| crystal | space group | theory | remark | energy of mixing from NaAgSc2Te4 and NaAgSc2Se4 in the P4/mmm structure [meV/atom] |
|---|---|---|---|---|
| tetragonal NaAgSc$_{2}$Te$_{3}$Se | P4/mmm | DFT (PBE) | doubtful: the cell and its end members may not have kept one structure | 14.49 |